First-principles data

tetragonal Ni$_{30}$OsSi$_9$ (211) (I4/m)
functional: RPBE
remark: on the Ni15OsSi4 side of (211), next to Ni and Os
RPBE energy barrier for dissociative chemisorption of N$_2$(g): 1.68 eV
DFT-RPBE N$_2$ dissociation barrier relative to the adsorbed molecule: 2.22 eV
RPBE transition-state energy for N$_2$ dissociation: 1.68 eV
dissociative chemisorption energy of N$_2$ with fragments on neighbouring sites at the RPBE level: -0.35 eV

LaNiIn (Pnma), (210) surface
functional: RPBE
remark: on (210), next to La and Ni
RPBE energy barrier for dissociative chemisorption of N$_2$(g): 0.88 eV
DFT-RPBE N$_2$ dissociation barrier relative to the adsorbed molecule: 1.23 eV
RPBE transition-state energy for N$_2$ dissociation: 0.88 eV